When the band of the C-C stretch of CH bonded to two C and Ru (the higher in wavenumber of 2 such; 2 modes per cell) at the reacting site after the step O-H* + RuCp2 → O-Ru(C5H5)* + CpH on α-cristobalite SiO2(101) with 4.9 single silanols per nm² (1.6 nm² cell) is calculated with GGA-PBEsol (remark: the product may have lower forms), the mean bond length ⟨r⟩ of the stretching bonds is 1.440 Å. We ran rev-vdW-DF2 on the band of the Ge-H stretch of GeH2 bonded to two Si (the lower in wavenumber of 2 such; one mode per cell) at the reacting site before the step Cl* + H* → HCl(g) (with both atoms from the first of two neighbouring top atoms that aren't dimerised (SiH-Cl and GeH-H); each site atom also has an outer H) on H/Si(001)-(2×1) (fully covered apart from the reacting sites) (in-plane cell area of 2.4 nm²) and found that its mean bond length ⟨r⟩ of the stretching bonds is 1.551 Å.